- triclinic Cs₇CaHg₄Ge₄Te₁₆ in #1: HSEsol net moment 0.00 μB per atom
- rhombohedral AlSiTe in #166: r2SCAN meta-GGA net moment 0.00 μB per atom
- orthorhombic Ba₂NbF₈ in #62: r2SCAN meta-GGA (remark: the magnetic order is undecided) net moment 0.09 μB per atom
- triclinic BaPb₂(SO₄)₃ in #1: r2SCAN meta-GGA net moment 0.00 μB per atom